Calculated properties

[r2SCAN+rVV10] clean Ru(0001), tetrakis(dimethylamido)molybdenum adsorbed, in-plane cell area 1.01 nm² (remark: crowded by its periodic images): shortest distance from the molecule's Mo to the surface's Ru = 2.57 Å, shortest distance from the molecule's N to the surface's Ru = 2.13 Å, elongation of the molecule's most stretched Mo-N bond on adsorption = 10 %, net Bader charge of the adsorbed molecule = -0.12 e